rhombohedral cesium gallium fluoride Cs3GaF6(11-20) (space group #148), 13.4 Å thick by hybrid DFT (HSE06) => specific surface energy 0.22 J/m²
Ga7AlTeSe7 (space group P3m1), neutral Te-on-Se antisite (site 7 of 7), 48-atom cell by r2SCAN+D3(BJ) => mean outward relaxation of the nearest neighbours around the defect 0.102 angstrom, max. displacement of host atoms 0.104 angstrom
MgScCu2Ga2 (space group P-3m1) by DFT (LDA) => density of electronic states g(E) within roughly 0.4 eV on either side of the Fermi level 0.429 states/eV per atom
tetragonal Ru2NiAl2 intermetallic (space group #107) by hybrid DFT (HSE06) => calculated Eg 0.00 eV
Sc2MnCo2Al (space group C2/m) by PET-OMat-S (machine-learned potential) => aggregate shear-wave velocity VS 3.089 km/s, Debye temperature from elastic constants 418.1 K
monoclinic In2Ba3As2P2 (space group #8) by DFT (r2SCAN) => volume 31.0 Å^3/atom
rhombohedral Mo2Ru4CuAl intermetallic (space group #166), (11-20) facet, 8.5 Å thick by r2SCAN+D3(BJ)+SOC => density of electronic states g(E) within roughly 0.2 eV on either side of the Fermi level 0.619 states/eV per atom
La2NbO5 (space group I4/m), neutral F interstitial, 32-atom cell, from the pure elements by r2SCAN+D3(BJ) => E_form -1.66 eV
Au4AgCu2Sn5 (space group P3m1), Ga substituting for Au (site 2 of 4), 1 in 12 by DFT (LDA) => density of electronic states g(E) within roughly 0.4 eV on either side of the Fermi level 0.386 states/eV per atom
monoclinic hafnium niobium selenide HfNb2Se6 (space group #12) by r2SCAN+D3(BJ) => volume 22.9 Å^3/atom
PdNi7GeSi7 (space group Pm), neutral Si vacancy (site 3 of 7), 32-atom cell by DFT (r2SCAN) => density of electronic states g(E) within roughly 0.4 eV on either side of the Fermi level 0.290 states/eV per atom
rhombohedral Al2In4P3As3 (space group #146) by DFT (r2SCAN) => unit-cell edge length a 7.141 angstrom, c 20.44 angstrom
tetragonal titanium iridium oxide TiIrO4(110) (space group #109), 6.9 Å thick by r2SCAN+rVV10 (remark: doubtful: it includes the strain energy of another functional's geometry) => specific surface energy 1.92 J/m²
monoclinic Cs2TeO2F4 (space group #12), neutral V_O, 36 atoms/cell by B3LYP => calculated maximum gap around the Fermi energy 5.242 eV, calculated electronic gap between occupied and empty levels 5.242 eV
monoclinic calcium aluminum oxide CaAl2O4 (space group #11), Mo_Ca, on 1 of 4 sublattice sites by DFT (LDA) => net spin magnetic moment per cell 4 μB, largest on-site spin moment 3.705 μB
monoclinic MnBaAs2O8 (space group #12) by hybrid DFT (HSE06) (remark: not the ground state) => calculated Eg 3.07 eV
tetragonal Mg3ZrIr4 intermetallic (space group #123), neutral V_Zr, pure-element reservoirs, 32-atom supercell by vdW-DF (remark: doubtful: it includes the strain energy of another functional's geometry) => E_form 5.20 eV
rhombohedral RuCo6 intermetallic (space group #148), (10-11) facet, 4.1 Å thick by hybrid DFT (HSE06) => calculated Eg 0.00 eV
tetragonal ScHfCo2 intermetallic (space group #123), neutral V_Hf, pure-element reservoirs, 32-atom supercell by DFT (PBEsol) => E_form 3.29 eV
Sc4SnC2Se (space group P-6m2), neutral Sn-on-Se antisite, 32-atom cell by DFT (r2SCAN) => mean outward relaxation of the nearest neighbours around the defect 0.126 angstrom, max. displacement of host atoms 0.146 angstrom
monoclinic Au3Ag2CuIn2 intermetallic (space group #8), (010) facet, 4.5 Å thick by DFT (PBEsol) => mean nearest-neighbor separation 2.671 angstrom, extent of the slab's atomic coordinates along the surface normal 3.726 angstrom, closest atom–atom distance 2.348 angstrom
triclinic ruthenium osmium phosphide Ru2OsP12 (space group #1) by r2SCAN+rVV10 => energy at which optical absorption first reaches 10 per micrometre 2.038 eV, reflectivity at 589 nm 43.30 %, refractive index at 589 nm 4.778, extinction coefficient at 589 nm 0.568, refractive index at 193 nm 2.179, extinction coefficient at 193 nm 3.000
orthorhombic titanium telluride TiTe (space group #62) by DFT (LDA) => density of electronic states g(E) within roughly 0.2 eV on either side of the Fermi level 0.748 states/eV per atom
AuGa (space group P63/mmc), (10-10) surface, 10.0 Å film by PET-MAD-S 1.6 (machine-learned potential) => specific surface energy 0.68 J/m²